Computed values

| formula | symmetry | case | functional | remark | formation energy [eV] |
|---|---|---|---|---|---|
| orthorhombic Si$_{4}$C$_{3}$Ge | Pmc2$_{1}$ | neutral V$_{Si}$ defect (next to 3 C), 32-atom cell, from the pure elements | LDA+SOC | doubtful: it includes the strain energy of another functional's geometry | 3.48 |
| hexagonal Hf-Pt-In compound Hf$_{6}$PtIn$_{2}$ | P-62m | neutral Pt$_{In}$ defect, 27-atom cell, from the pure elements | HSE06 hybrid DFT | doubtful: it includes the strain energy of another functional's geometry | -1.32 |
| TaNbW4Mo2 | P-4m2 | neutral W vacancy (site 1 of 3), 32-atom cell, from the pure elements | DFT (PBEsol) | - | 5.16 |
| hexagonal indium aluminum nitride In$_{2}$AlN$_{3}$ | P6$_{3}$mc | neutral V$_{Al}$ defect, 48-atom cell, from the pure elements | r2SCAN+D3(BJ)-ATM | - | 8.19 |
| tetragonal calcium tin phosphide Ca$_{4}$SnP | P4/mmm | neutral Ca$_{Sn}$ defect, 24-atom cell, from the pure elements | DFT (PBEsol) | - | 5.13 |
| monoclinic Ge$_{2}$BiSbSe$_{5}$ | Cm | neutral Bi$_{Ge}$ defect (site 1 of 2), 36-atom cell, from the pure elements | PET-OMat-S (machine-learned potential) | - | -0.12 |
| trigonal manganese nickel chloride MnNiCl$_{6}$ | P-31m | neutral Cl$_{i}$ defect, 24-atom cell, from the pure elements | rVV10 | - | 1.12 |
| monoclinic GaAl$_{5}$P$_{3}$As$_{3}$ | Pm | neutral Ga$_{As}$ defect (site 3 of 3), 24-atom cell, from the pure elements | DFT-LDA | doubtful: it includes the strain energy of another functional's geometry | 2.85 |
| rhombohedral Ba-Pd-Cu-Al compound Ba$_{2}$PdCuAl$_{6}$ | R-3m | neutral V$_{Cu}$ defect, 40-atom cell, from the pure elements | HSE06 hybrid DFT | doubtful: it includes the strain energy of another functional's geometry | 1.80 |
| hexagonal La-Ru compound LaRu | P6$_{3}$/mmc | neutral C$_{i}$ defect, 32-atom cell, from the pure elements | MACE-MPA-0 (machine-learned potential) | - | 0.45 |
| hexagonal Ba-Mg compound BaMg$_{2}$ | P6$_{3}$/mmc | neutral V$_{Mg}$ defect (12-fold site), 36-atom cell, Ba-rich | vdW-DF3-opt2 | - | 0.68 |
| hexagonal ordered Ge$_{0.75}$Si$_{0.25}$C | P-6m2 | neutral Si$_{Ge}$ defect (site 2 of 2), 32-atom cell, from the pure elements | MACE-MPA-0+D3(BJ) (machine-learned potential) | - | -2.41 |
| Si$_{2}$Te | - | neutral V$_{Si}$ defect (next to 2 Si and 2 Te) in a sheet, 24-atom cell, Si-rich | HSE06 hybrid DFT | doubtful: it includes the strain energy of another functional's geometry | 1.31 |
| hexagonal niobium gold zinc carbide Nb$_{4}$AuZnC$_{2}$ | P-6m2 | neutral Zn$_{Au}$ defect, 32-atom cell, from the pure elements | r2SCAN-L | doubtful: it includes the strain energy of another functional's geometry | 0.08 |
| CdSiAsP | I212121 | neutral P vacancy, 32-atom cell, from the pure elements | r2SCAN meta-GGA | - | 2.94 |
| Cd7S4Se2Te | R3m | neutral S-on-Se antisite (site 2 of 2), 42-atom cell, from the pure elements | DFT-LDA | doubtful: it includes the strain energy of another functional's geometry | -0.18 |